Compound; Symmetry; Case; Theory; Remark; Result; experimental value
Ba3HfF10; Cmcm; O on F's site, site 8g at 0.16 0.6 0.25, in the growth that favours it most; r²SCAN with HSE06 band edges; -; energy of defect formation with the Fermi level at the gap centre 1.44 eV; -
ZnMg8N6; P63/mcm; -; DFT-r2SCAN; -; "minimum zinc–nitrogen bond distance d_min 1.96 Å; minimum magnesium–nitrogen bond distance d_min 1.99 Å"; -
Ti3GeO7; P21/m; -; DFT-r2SCAN; -; "E_hull 79 meV per atom; E_coh per atom 6.33 eV atom⁻¹; calculated density 4.21 g cm⁻³"; -
(11-1) SnC2O4 surface; C2/c; top layer SnO, then O; r²SCAN+rVV10; -; average surface stress (f_xx + f_yy)/2 (positive in tension) 0.1 N/m; -
SiAsSe3; R-3; neutral Se vacancy, Se-rich; r²SCAN+rVV10; -; formation enthalpy 2.00 eV; -
MgBa2As2; Cmc21; As interstitial (As_i); DFT-HSE06; -; "(1+/0) thermodynamic transition level above the valence band edge 0.74 eV; donor ionization energy (1+/0) 0.72 eV; acceptor ionization energy (0/1−) 0.77 eV; (0/1−) thermodynamic transition level below the conduction band edge 0.69 eV"; -
cubic Sc2O3; Ia-3; vacancy–Si complex (VSc–SiSc); PBE0; -; "pairing energy (energy cost of separating the pair) for (Si_Sc–Va_Sc)²⁻ formed from Si_Sc¹⁺ + Va_Sc³⁻ 1.03 eV; pairing energy (energy cost of separating the pair) for (Si_Sc–Va_Sc)⁴⁻ formed from Si_Sc¹⁻ + Va_Sc³⁻ -0.09 eV"; -
wurtzite ZnO; -; migration of the Ca_Zn–Va_Zn pair, 2- charge state; RPA+ on HSE06's orbitals; this method missed its lab check; activation energy for migration in the (0 0 1) plane 1.29 eV; -
(11-20) double perovskite FeCoLa2O6 surface; R-3; top layer 2 O, then O; r²SCAN+U; -; "E_SS − E_V (filled surface states) 0.15 eV; average surface stress (f_xx + f_yy)/2 (positive in tension) 1.3 N/m"; -
RbKS; Pnma; interstitial K; DFT-HSE06; -; "(1+/0) thermodynamic transition level above the valence band edge 3.33 eV; donor ionization energy (1+/0) 0.07 eV"; -
2H-WSe2; P63/mmc; Se vacancy; r²SCAN+rVV10 with HSE06 band edges; -; "N_unpaired (q = 0) 0.00; N_unpaired (q = -1) 1"; -
B2 CoFe; -; -; DFT-r2SCAN; -; magnetic moment 2.41 μB/atom; saturation moment per atom = 2.5 μB (ordered CsCl type, 298 K, atomically ordered, approximate value)